DFT results

V3S4 in P63/m; LDA; density of states within about 0.4 eV of the Fermi level: 0.601 states/eV per atom
NaTlSbCl6 in P312, neutral Tl interstitial, 27-atom cell; r²SCAN; density of states within about 0.4 eV of the Fermi level: 0.005 states/eV per atom
monoclinic SrSbS2I(110) in P2_1/m, slab thickness = 12.6 Å; SOGGA; ionization potential: 5.84 eV
trigonal Sc3CoAl3Sn2 in P31m, In_Al, on 1 of 9 sublattice sites; PBEsol; density of states within about 0.4 eV of the Fermi level: 0.454 states/eV per atom
tetragonal Co3Zn(110) in P4/mmm, slab thickness = 5.3 Å; r²SCAN (remark: doubtful); spin polarisation near the Fermi level: -66.55 %
ordered GaTe0.5S0.5, nanosheet; HISS (remark: doubtful); electron affinity: 3.50 eV
Mg2Mo3O8 in P63mc; HSE06 (remark: doubtful: this method may have relaxed the cell to another structure than the given one); calculated widest gap near the Fermi level: 1.906 eV; calculated gap between filled and empty levels: 1.906 eV
Mg2Ag2In in P4/mbm, (100) surface, 7.5 Å film; HSE06 (remark: doubtful); density of states within about 0.2 eV of the Fermi level: 0.355 states/eV per atom
rhombohedral Fe3CoNi(11-20) in R3m, slab thickness = 6.1 Å; r²SCAN (remark: not the ground state; doubtful: it includes the strain energy of another functional's geometry); surface energy: 2.23 J/m²
monoclinic HfPtS3Se in Pm; LDA; volume: 19.8 Å³ per atom
MgMn2Rh3 in P4/mmm; MACE-MPA-0 (machine-learned potential) (remark: without LO-TO splitting); highest zone-center phonon frequency: 303 cm⁻¹
Ga4Al2PAs5 in R3; PBEsol; calculated widest gap near the Fermi level: 0.794 eV; calculated gap between filled and empty levels: 0.794 eV
trigonal NiCu2(0001) in P-3m1, slab thickness = 12.2 Å; r²SCAN; mean distance to the nearest neighbour: 2.479 Å; distance between the film's outermost nuclei: 10.16 Å; shortest distance between two atoms: 2.473 Å
tetragonal Sc5Ir4Pd in P4/mmm; BEEF-vdW (remark: doubtful: it includes the strain energy of another functional's geometry); formation energy: -1.02 eV per atom
4H-SnS2, Y_Sn, on 1 of 8 sublattice sites; r2SCAN+rVV10; lattice constant a: 3.709 Å; lattice constant c: 11.58 Å; mean distance from the doped site to its 6 nearest neighbours: 2.691 Å; change in volume per atom: -0.476 %
tetragonal MgAg6Al in P4/mmm, neutral V_Ag (site 1 of 2), 32-site supercell; HISS; density of states within about 0.4 eV of the Fermi level: 0.248 states/eV per atom